DFT results

| Crystal | Space group | System | Theory | Remark | Result |
|---|---|---|---|---|---|
| Rh(CH2CHCH2)3 on the mixed aluminum/rhodium-terminated RhAl (110) surface | - | - | r2SCAN+rVV10//rev-vdW-DF2 | the same calculation in rev-vdW-DF2 missed its lab check | adsorption energy ΔE_ads (exothermic negative) -1.04 eV; formation energy w.r.t. Rh(s) + CH4(g) + H2(g) 10.45 eV |
| clean TiN (100) facet | - | reaction aniline → C6H6N* + H* (by C-H scission, on the surface's metal atoms), 1.16 nm² surface unit cell | r2SCAN+rVV10 | not checked against measurements | reaction energy to the adsorbed products relative to the separated reactants (annealed surface) -0.55 eV |
| a shorted capacitor of polar (Pca21) HfO2 (001) between CoAl(110) electrodes | - | 8 cation planes thick, CsCl-type CoAl strained to fit the film, abrupt single-domain model, polarization counted from cubic fluorite | r2SCAN+rVV10 | not checked against measurements | mean out-of-plane polar cation–anion off-centring in the bulk material 0.29 angstrom |
| amorphous multicomponent oxide with In, Ga and Zn cations in a mole ratio of 1:3:6 | - | Zn atom (bonded to 4 O; 2.92 Å from the defect) at an O vacancy (charge +2; the missing O was bonded to 1 In and 2 Zn; nearest metals In at 2.3 Å, Zn at 2.6 Å, Zn at 2.9 Å, Zn at 2.9 Å and Zn at 3.1 Å) | r²SCAN | not checked against measurements; a learned potential made the glass; without the cell's charged background, about 0.2 eV higher per unit of positive charge; with the core hole its sign may differ | initial-state contribution to the Zn 1s binding energy shift from the average over Zn atoms in the defect-free film 0.03 eV; ΔE_B(Zn 1s, initial state) with respect to the same site in the defect-free cell 0.16 eV |
| amorphous Al2O3 with 7.2 OH/nm² | - | reaction O-[C3H9Si]* + MoO2Cl2 → O-MoO2Cl* + [C3H9Si]Cl at a full inhibitor layer of (diethylamino)trimethylsilane (bound by SiMe3(NEt2) + H* → SiC3H9* + C4H11N; 2.7 per nm²), less one molecule per cell,, 1.11 nm² surface unit cell | HSE06-D3(BJ)//r2SCAN+rVV10 | not checked against measurements; one patch of a glass that a learned potential made; the slab has a lower form | transition-state energy relative to the separated reactants 0.07 eV; surface reaction barrier starting from the adsorbed state 1.33 eV; ΔE, separated reactants → adsorbed products -0.92 eV; reaction energy from the separated reactants to the separated products -0.33 eV |
| reaction 10/3 RhAl(s) + [RhCl(CO)2]2(g) → 4/3 Al2O3(s) + 16/3 Rh(s) + 4 C(s) + 1/3 [AlCl3]2(g) | - | - | RPBE//rev-vdW-DF2 | this method missed its lab check, putting depositions too far uphill | electronic energy change of the reaction, ΔE -6.55 eV; free energy change of the reaction at 200 °C, 1 bar of each gas -4.99 eV; free energy change of the reaction at 300 °C, 1 bar of each gas -4.68 eV; free energy change of the reaction at 400 °C, 1 bar of each gas -4.37 eV |
| W at the Σ9 (114)[1-10] symmetric tilt boundary in body-centred cubic Mo | - | Mo-site substitution, solute areal density 4.75 nm⁻² | r2SCAN + Landauer transport | this method missed its lab check on pure metals' clean boundaries; the solute hardly binds there; the solute's site lies off the boundary plane; may not be converged | ΔRA relative to the clean boundary 0.027 fΩ m²; RA product 0.918 fΩ m²; average reflection probability R 53.0 %; conductance per area from the Landauer formula 0.5777 ×10¹⁵ S/m² |
| MoP (molybdenum phosphide) | P-6m2 | freestanding 1.75-nm-thick (0001)-oriented thin film, ordered array of 5.5 oxygen adatoms per nm² on the upper face of 11 atomic layers ending in molybdenum on both sides | r²SCAN | - | vertical distance of oxygen above the slab's uppermost atom 1.08 angstrom; minimum distance between adsorbed O and its nearest Mo neighbor 2.01 angstrom |
| the gas-phase dissociative electron attachment e⁻ + LaCl3(NH3) → LaCl2(NH3)⁻ + Cl | - | - | r2SCAN-D4//ωB97X-D3(BJ) | not checked against measurements | 0 K thermochemical threshold energy 4.73 eV |
| reaction of the Cl⁻ anion with In(OH)2(H2O)–OIn(OH)2(H2O) (model compound for In2O3) that cleaves the In–O linkage in water | - | 3 additional explicit H₂O, etchant at 1 mol L⁻¹, path starting with binding of the new group at the metal center | r2SCAN-D4/SMD//B3LYP-D4 | this method missed its lab check; includes the metal's uptake of water; the metal may hold too few waters; forms with a further bridge, which can be much lower, were left out | G_rel of the reactant complex (RC) at 25 °C, with the infinitely separated reactants set to zero -37.4 kJ/mol; Gibbs free energy change at 25 °C from the separated reactants to transition state 1 (In-Cl bond-forming step) -26.4 kJ/mol; ΔG of the intermediate vs. separated reactants (bond intact, new ligand other than H2O on the metal, 25 °C) -63.9 kJ/mol; G(TS2) − G(separated reactants) for the In–O bond-breaking step at 25 °C -16.8 kJ/mol; free energy of the product complex with respect to the isolated reactants at 25 °C -24.9 kJ/mol |
| non-crystalline InGaZnO4 formed by cooling at 3 kelvin per picosecond | - | Ga atom (bonded to 4 O; 3.51 Å from the defect) at interstitial H (charge -1; as a hydroxyl; nearest metals Ga at 2.4 Å, In at 2.5 Å, Zn at 2.6 Å, In at 2.6 Å and Ga at 3.5 Å) | LAK on r2SCAN geometries | such values missed their lab check; a learned potential made the glass; metals trap two of the electrons, and in HSE06 such forms are almost never as stable as charge +1; includes a lasting rearrangement of the glass | NQCC C_Q for Ga-71 -15.6 MHz |
| orthorhombic antipolar ZrO2 (space group No. 61, Pbca) containing strontium on 3.12% of its cation sites and charge-balancing oxygen vacancies on 1.56% of its O sites | - | in-plane cell vectors of the polar phase's (111) plane scaled by 0% biaxial strain, own orientation of lowest energy, one special quasi-random Zr31SrO63 cell | r2SCAN+rVV10 | - | mean Bader charge on Sr atoms 1.60 e; mean Bader charge on Zr atoms 2.69 e; mean Bader charge on O atoms -1.35 e |
| oxygen-deficient antipolar Pbca ZrO2 with cation fractions of 6.25% Ga and 6.25% Sc compensated by vacancies at 3.12% of the oxygen positions | - | zero external stress, random alloy modelled by one Zr28Ga2Sc2O62 SQS | LDA | not checked against measurements | shortest pseudocubic lattice parameter 4.995 angstrom; intermediate axis length of the pseudocubic unit cell 5.024 angstrom; longest edge of the pseudocubic cell 5.157 angstrom |
| Hf2Ni | I4/mcm | r2SCAN-relaxed structure | r2SCAN+SOC + Boltzmann transport with a constant mean free path | not checked against measurements | orbital contribution to the transverse MR ratio (3-axis avg., B·λ = 100 T·nm) 4.0 %; orbital contribution to the transverse MR ratio (3-axis avg., B·λ = 1000 T·nm) 130 %; relative resistivity change from orbital motion in a longitudinal magnetic field, averaged over three axes at Bℓ = 100 T nm 1.8 %; relative resistivity change from orbital motion in a longitudinal magnetic field, averaged over three axes at Bℓ = 1000 T nm 37 % |
| InAs (indium arsenide) | P63mc | (10-10) Holt-type IDB, rigidly shifted along the boundary plane from the ideal structure, periodicity 30 Å | r²SCAN | not checked against measurements; a shift away from the gap comes only from the repetition; the bands overlap | calculated narrowing of the energy gap E_g 0.143 eV; valence-band offset relative to the perfect crystal (positive when the edge is higher) 0.182 eV; ΔE_c relative to the perfect crystal (positive = higher in energy) 0.039 eV |
| amorphous sp²-bonded BN | - | one NH3 molecule, at one cell's lowest site, centred 2.02 Å from the nearest atom of the undisturbed glass, closest contact N to B 1.62 Å | PBE0-D3(BJ) on r2SCAN+rVV10 geometries | not checked against measurements; the glass is a bond-switching model; for the intact gas, which may also react with the glass | incorporation energy relative to the isolated gas species (negative if bound) -1.57 eV |